## YPd2 (space group Cmcm)
r2SCAN results
avg. Im ε_inter for λ from 800 to 2500 nm: 19

## CuAsSe2 (space group Pnma)
r2SCAN+rVV10 results
abs(CQ) for As: 109 MHz
maximum arsenic nuclear quadrupole resonance (NQR) frequency: 54.8 MHz

## LiLa2ScS5 (space group Cmc2_1)
HSE06 results
calculated Eg (direct): 1.70 eV
calculated SOC-corrected band gap: 1.59 eV

## SrMg3 (space group Fm-3m)
r2SCAN results
Mg–Mg nearest-neighbor distance: 3.33 angstrom
closest Sr–Mg contact distance: 3.33 angstrom

## FeGa2VO6 (space group C2/c)
r2SCAN+U results
VB1–VB2 splitting in the spin channel of the VBM: 0.18 eV

## Hf3Ni7As4 (space group C2/m)
r2SCAN results
calculated SOC-corrected band gap: 0.00 eV

## GeV3O9 (space group Cc)
r2SCAN+U results
K/G: 1.58
longitudinal acoustic velocity: 5.39 km/s
transverse acoustic velocity: 3.16 km/s
average sound velocity: 3.50 km/s
Debye temperature (ΘD): 427 K
minimum lattice thermal conductivity: 1.1 W/m-K

## Eu2BiFeO7 (space group Imma)
r2SCAN+U results
closest Fe–O contact distance: 2.00 angstrom
closest Bi–O contact distance: 2.08 angstrom
closest Eu–O contact distance: 2.27 angstrom

## HfZr2NiRh2Al3 (space group Amm2)
r2SCAN results
avg. Im ε_inter for λ from 800 to 2500 nm: 30

## AgSnIrS3 (space group Cmcm)
r2SCAN results
bulk modulus B: 79 GPa

## CaPd4Bi2 (space group P4_2/mnm)
r2SCAN results
bulk modulus B: 95 GPa

## LaNi12B6 (space group Cmc2_1)
r2SCAN results
enthalpy of formation: -0.41 eV per atom

## LaRhPO (space group P4/nmm)
r2SCAN results
average volume per atom: 17.5 Å^3/atom

## Li2FeSiO4 (space group Pnma)
r2SCAN+U results
magnetic moment per atom: 0.00 μ_B/atom

## V2Al5Ge5 (space group Cmcm)
r2SCAN results
elastic tensor component C44: 70.8 GPa
elastic tensor component C55: 72.7 GPa
elastic tensor component C66: 73.5 GPa

## Ti3Sn (space group Pm-3m)
r2SCAN results
logarithmic volume derivative of the magnetic moment: 0.82
K: 109 GPa

## Sr2Ga5Al3 (space group P-4m2)
r2SCAN results
plasma frequency: 4.36 eV
Fermi velocity vF (rms): 9.16 ×10⁵ m/s
ρ0λ product: 25.4 ×10⁻¹⁶ Ω m²
smallest intraband plasma frequency: 2.15 eV
maximum plasma frequency: 5.12 eV
ρλ along the most favorable axis: 18.8 ×10⁻¹⁶ Ω m²

## ScPtSi3 (space group P2/m)
r2SCAN results
reflectance at 450 nm: 49 %
reflectance at 550 nm: 48 %
reflectance at 633 nm: 49 %
reflectance at 650 nm: 49 %

## MoCr2Ir5 (space group Fmm2)
r2SCAN results
Fermi-level DOS projected onto Mo 4d orbitals (per eV per Mo atom): 0.54
Fermi-level DOS projected onto Cr 3d orbitals (per eV per Cr atom): 0.60
Fermi-level DOS projected onto Ir 5d orbitals (per eV per Ir atom): 0.44

## C9H7BrO2 (space group P1)
r2SCAN+rVV10 shifted to the HSE06 gap results
index of refraction along a at a wavelength of 589 nm: 1.70
refractive index at 589 nm in a direction 45° from the b axis: 1.79
RI at 589 nm (40° from the c axis): 2.07

## Ba2Pd3Ge5 (space group Ibam)
r2SCAN results
closest Pd–Ge contact distance: 2.56 angstrom
closest Ba–Ge contact distance: 3.36 angstrom

## Cu8O8(NO3) (space group Fmm2)
r2SCAN results
magnetic moment per atom: 0.05 μ_B/atom

## Y2RhAs2 (space group P6_3/mmc)
r2SCAN results
CIE 1976 lightness: 64
CIELAB red-green coordinate a*: 4
CIELAB b*: -2
CIELAB chroma: 5

## Ca2YS3 (space group Immm)
r2SCAN results
plasma frequency: 3.90 eV
Fermi velocity vF (rms): 6.78 ×10⁵ m/s
ρ0λ product: 22.8 ×10⁻¹⁶ Ω m²
smallest intraband plasma frequency: 3.66 eV
maximum plasma frequency: 4.09 eV
ρλ along the most favorable axis: 21.8 ×10⁻¹⁶ Ω m²

## BaGdCl5 (space group C2/c)
r2SCAN+rVV10 results
electron occupation of the 5p subshell per barium atom: 6.0
centre of gravity of the occupied Ba 5p states with respect to the top of the valence band: -11.05 eV
electron occupation of the 5d subshell per gadolinium atom: 1.6
electron occupation of the 4f subshell per gadolinium atom: 7.1
centre of gravity of the occupied Gd 4f states with respect to the top of the valence band: -3.75 eV
electron occupation of the 3p subshell per chlorine atom: 5.6

## La4NiRu2 (space group Fdd2)
r2SCAN results
abs(CQ) for Ru: 106 MHz
maximum ruthenium nuclear quadrupole resonance (NQR) frequency: 31.7 MHz

## Ag5Fe2F12 (space group C2/m)
r2SCAN+U results
bulk modulus B: 57 GPa

## Hf6IrAl2 (space group P-62m)
r2SCAN results
calculated SOC-corrected band gap: 0.00 eV

## Na3Sc3TiS8 (space group R-3m)
r2SCAN results
electron density-of-states effective mass: 2.5 m_0
conduction-band effective DOS at room temperature: 1e+20 cm^-3
gap to the next-higher conduction band: 0.02 eV
effective mass (holes): 0.67 m_0
hole DOS mass mdh: 1.8 m_0
effective density of states in the valence band at room temperature: 6.3e+19 cm^-3

## NbCrGe (space group Pnma)
r2SCAN results
average volume per atom: 15.5 Å^3/atom

## CeYPdSe3 (space group Cmcm)
r2SCAN results
enthalpy of formation: -1.83 eV per atom

## Cs5H2F3 (space group C2/m)
r2SCAN+rVV10 results
EFG Vzz (H): 0.00 ×10²¹ V/m²